4-atom Ti nucleus on a Rh(111) substrate, unreacted with the surface / r2SCAN+rVV10 (remark: this method missed its lab check; the slab's magnetism may be an artefact) / energy of the heaped or upright form less the flat-lying form: 3.44 eV
a 4-atom Al cluster on monolayer 1T-HfS2, unreacted with the surface / r2SCAN+rVV10 (remark: this method missed its lab check; the flat form isn't level) / energy of the heaped or upright form less the flat-lying form: -0.14 eV
a 5-atom Mg cluster on Ru(0001), with a full layer of H in fcc hollows, unreacted with the surface / RPBE (remark: the same calculation in r2SCAN+rVV10 missed its lab check) / energy of the heaped or upright form less the flat-lying form: 0.38 eV
cluster of 6 Ag atoms on α-cristobalite SiO2(101) terminated by 2.4 OSi(CH3)3 and 2.4 OH groups per square nanometer, unreacted with the surface / r2SCAN+rVV10 (remark: this method missed its lab check; may include a change of the surface itself; an atom lies within the surface; a lower flat form between the capping groups may have been missed; the flat form isn't level) / energy of the heaped or upright form less the flat-lying form: -0.66 eV
a 5-atom Sb cluster on bare β-Si3N4(0001), unreacted with the surface / rev-vdW-DF2 (remark: the same calculation in r2SCAN+rVV10 missed its lab check; the surface is metastable, as it has a lower form) / energy of the heaped or upright form less the flat-lying form: 0.82 eV
monolayer WS2 with an adsorbed Sn_3 cluster, unreacted with the surface / r2SCAN+rVV10 (remark: this method missed its lab check) / energy of the heaped or upright form less the flat-lying form: 0.32 eV